r2SCAN gives AgCu [R-3m] a unit-cell parameter a of 2.772 Å and a c of 65.56 Å.
PBEsol predicts that the (110) surface of Ca2ZnO3 [Cmc21] (11.2 Å film) (remark: doubtful: the cells may differ in a second way, such as a distortion that only some of them made, so their differences needn't come from the stated change) has a surface energy of 1.29 J/m².
HSE06 gives a ScHfCoZn(110) slab [P4mm, tetragonal] (4.5 Å slab) (remark: doubtful: it includes the strain energy of another functional's geometry) a surface energy of 1.77 J/m².
PBEsol gives the (100) surface of Pt2Ni5 [C2/m] (4.0 Å film) a work function of 5.15 eV.
PET-OMat-S (machine-learned potential) predicts that GdAgIn [P-62m, hexagonal] has a mean atomic volume of 24.4 A^3/atom.
r2SCAN gives Pd substituting for Ni (next to 4 Cu, 1 Sb and 3 Sn) in Ni6Cu3Sn2Sb [P-3m1] (1 in 24) a substitutional energy of -0.33 eV.
HSE06 gives Se substituting for I (site 1 of 4) in TlAlI4 [P21/c, monoclinic] (substituted fraction x = 1/16) a unit-cell parameter a of 8.063 Å, a lattice parameter b of 8.512 Å, a c of 16.70 Å, a mean separation between the doped site and its nearest neighbour (NN) of 2.367 Å and a per-atom volume change ΔV/V_0 of 1.393 %.
mBEEF gives Ce6CoSn2 [P-62m] (remark: doubtful) a highest spin magnetic moment among all atomic sites of 0.998 μB.
HSE06 gives SrCaAs2P4 [P1, triclinic] a mean atomic volume of 22.5 A^3/atom.
r2SCAN+rVV10 gives Mo2O2Br3Cl5 [P1, triclinic] a crystal density of 3.670 g/cc, a mean nearest-neighbour distance of 2.138 Å, a unit-cell parameter a of 6.324 Å, a lattice parameter b of 6.382 Å, a c of 7.932 Å and a mean nearest-neighbour distance of Br of 2.450 Å.
r2SCAN predicts that a neutral Al vacancy (site 2 of 3) in Ni2AgAl3 [P3m1] (24-atom cell) has a maximum host-atom displacement of 0.149 Å.
PBEsol gives a CsTlTe(11-20) slab [P3m1, trigonal] (14.9 Å slab) a surface energy of 0.12 J/m².
PBEsol predicts that a MoRhP(010) slab [Pnma, orthorhombic] (7.8 Å slab) has a surface energy of 2.73 J/m².
PET-OMAD-S (machine-learned potential) gives a neutral Au-on-Rh antisite (11-fold site) in Ti3Rh4Au [R-3m] (32-atom cell, from the pure elements) a defect formation enthalpy ΔH_f of 1.09 eV.
HISS gives a MgTaRh2(100) slab [I4/mmm, tetragonal] (6.3 Å slab) an electronic density of states near the Fermi level (within about 0.2 eV) of 0.708 states/eV per atom.
PBEsol predicts that B2 CoFe has a total magnetic moment per cell of 71.29 μB and a highest spin magnetic moment among all atomic sites of 2.750 μB. Experimentally, it has an ordered moment of 2.9 μB (for Fe, ordered alloy, neutron diffraction and magnetometer).